## scheelite LuLF
r²SCAN results
volume: 11.4 Å³ per atom

## AuCsNa (P-3m1, no. 164)
r2SCAN+rVV10 results
density: 4.35 g/cm³
energy above competing phases: 77 meV/atom
cohesive energy: 2.06 eV/atom
states at Fermi level: 0.42 per eV per atom

## HfIBr2 (Amm2)
HSE06 with spin-orbit coupling results
band gap with spin-orbit coupling in HSE06: 0.83 eV
spin splitting at the valence edge in HSE06: 0.000 meV
Rashba coefficient of the valence edge in HSE06: 0.22 eV Å
share of the valence edge's spins on one axis in HSE06: 100 %
overall share of the valence edge's spins on one axis in HSE06: 100 %
spin splitting at the conduction edge in HSE06: 16 meV

## F6RbScZn (Pmma, no. 51)
r²SCAN results
magnetic moment: 0.00 μB per atom